baddeleyite-type HfO$_2$, Ni interstitial defect ($\mathrm{Ni_{i}}$), charge 0, atom: Hf with 7 O at 2.05 to 2.32 Å and 1 Ni at 2.59 Å, 2.6 Å from the defect | PBEsol ΔSCF on r2SCAN geometries (remark: such values missed their lab check, which had only other elements; the frozen core may make Hf's shifts 10 to 20% too large) | Hf 4f BE shift vs. pristine crystal -0.41 eV
pristine am-InGaZnO$_4$ surface, C atom (bonded to 2 H, C and In, and to Zn of the surface) of intact adsorbed InEt3, coverage 0.86 × 10¹⁴ cm⁻² | r2SCAN on r2SCAN+rVV10 geometries (remark: one small patch, and a learned potential made the glass; at best metastable, as a reacted form is lower) | ground-state QTAIM charge of C -0.36 e | atoms-in-molecules (AIM) charge on C with the core vacancy present and its charge counted -1.20 e | adsorbate's uptake of Bader electrons in response to core ionisation (overstates the charge transfer) 0.21